Simulation summary

monoclinic Pt₂Ni₇B₈ in C2/m, (001) surface plane, slab: large by r²SCAN -> adsorption energy of H by r2SCAN -0.40 eV, adsorption energy of S by r2SCAN -1.26 eV, adsorption energy of H less that of S by r2SCAN 0.85 eV
Li2Y3Au3 in P63/mcm by r²SCAN (remark: −1.01 eV and −0.84 eV on other faces) -> adsorption energy of H by r2SCAN -0.51 eV
InNb6Te3Se5 in P-6, (10-10) surface by r²SCAN -> adsorption energy of H by r2SCAN -1.11 eV, adsorption energy of N by r2SCAN -1.99 eV, adsorption energy of H less that of N by r2SCAN 0.89 eV
rhombohedral Sn₃CrGe₃Te₇ in R3, (32̄1̄2) surface plane, slab: large by r²SCAN -> adsorption energy of H by r2SCAN 0.35 eV, adsorption energy of CO by r2SCAN -0.74 eV, adsorption energy of H less that of CO by r2SCAN 1.09 eV
Ca2Ag5 in Ibam by r²SCAN -> adsorption energy of H by r2SCAN -0.37 eV, adsorption energy of CO by r2SCAN -0.78 eV, adsorption energy of H less that of CO by r2SCAN 0.41 eV
tetragonal HfRhTe in P4/nmm, (001) surface plane, slab: large by r²SCAN -> adsorption energy of H by r2SCAN -0.15 eV
tetragonal ZrSi (zirconium monosilicide) in I4₁/amd, slab: large by r²SCAN -> adsorption energy of H by r2SCAN -0.40 eV, adsorption energy of N by r2SCAN -1.26 eV, adsorption energy of H less that of N by r2SCAN 0.86 eV
tetragonal GaCo₄Fe₇ in P4/mmm, (001) surface plane, slab: large by r²SCAN -> adsorption energy of H by r2SCAN -0.26 eV, adsorption energy of N by r2SCAN -0.80 eV, adsorption energy of H less that of N by r2SCAN 0.53 eV
Cu11O3 in I-4m2, (001) surface, slab: large by r²SCAN -> adsorption energy of H by r2SCAN 0.52 eV, adsorption energy of O by r2SCAN 2.09 eV, adsorption energy of H less that of O by r2SCAN -1.57 eV
tetragonal TiHfSiS₂ in P4/nmm, (001) surface plane, slab: large by r²SCAN -> adsorption energy of H by r2SCAN 0.35 eV, adsorption energy of CO by r2SCAN -0.79 eV, adsorption energy of H less that of CO by r2SCAN 1.14 eV
tetragonal ZnCuHf₂Ge₂ in P4₂/mmc, (112) surface plane by r²SCAN -> adsorption energy of H by r2SCAN -0.36 eV
orthorhombic Cu₃Ge (tricopper germanide) in Cmcm, (010) surface plane by r²SCAN -> adsorption energy of H by r2SCAN -0.45 eV, adsorption energy of CH3 by r2SCAN 0.60 eV, adsorption energy of H less that of CH3 by r2SCAN -1.06 eV
rhombohedral Ta₁₁Li₉N₁₆ in R3̄m, (0001) surface plane, slab: large by r²SCAN -> adsorption energy of H by r2SCAN 0.12 eV
tetragonal Pb₂Cu₂Nb₃ in I4/mmm, (001) surface plane, slab: large by r²SCAN -> adsorption energy of H by r2SCAN 0.73 eV
cubic AuCu₄Sc in F4̄3m by r²SCAN -> adsorption energy of H by r2SCAN -0.49 eV
orthorhombic Ni₄YCaSi₄ in Cmmm, (131) surface plane, slab: large by r²SCAN -> adsorption energy of H by r2SCAN -0.50 eV, adsorption energy of N by r2SCAN -1.03 eV, adsorption energy of H less that of N by r2SCAN 0.53 eV
monoclinic ordered NiGe₀.₅Si₀.₅ in P2₁/c, (100) surface plane, slab: large by r²SCAN -> adsorption energy of H by r2SCAN -0.28 eV, adsorption energy of O by r2SCAN 0.65 eV, adsorption energy of H less that of O by r2SCAN -0.92 eV
trigonal AuPt₃ in P3̄m1, (0001) surface plane, slab: large by r²SCAN -> adsorption energy of H by r2SCAN -0.54 eV, adsorption energy of S by r2SCAN -0.78 eV, adsorption energy of H less that of S by r2SCAN 0.24 eV
tetragonal Hg₂Cu₂MnTi₂ in I4/mmm, (001) surface plane, slab: large by r²SCAN -> adsorption energy of H by r2SCAN 0.43 eV
tetragonal Al₂Ru₃Te in P4/nmm, (001) surface plane, slab: large by r²SCAN -> adsorption energy of H by r2SCAN -0.43 eV, adsorption energy of OOH by r2SCAN 4.58 eV, adsorption energy of H less that of OOH by r2SCAN -5.02 eV
NbPd17Au7Zn11Al12 in P3m1, (0001) surface, slab: large by r²SCAN -> adsorption energy of H by r2SCAN -0.34 eV, adsorption energy of N by r2SCAN -1.30 eV, adsorption energy of H less that of N by r2SCAN 0.96 eV
Pd4AuHg3 in P4/mmm, (112) surface, slab: large by r²SCAN -> adsorption energy of H by r2SCAN -0.35 eV, adsorption energy of S by r2SCAN -0.68 eV, adsorption energy of H less that of S by r2SCAN 0.32 eV
orthorhombic MoTa₂Si₆ in C222, slab: large by r²SCAN -> adsorption energy of H by r2SCAN -0.38 eV
monoclinic Cr₂InNa₂S₆ in C2/m, (131) surface plane, slab: large by r²SCAN -> adsorption energy of H by r2SCAN -0.84 eV, adsorption energy of OH by r2SCAN 0.63 eV, adsorption energy of H less that of OH by r2SCAN -1.47 eV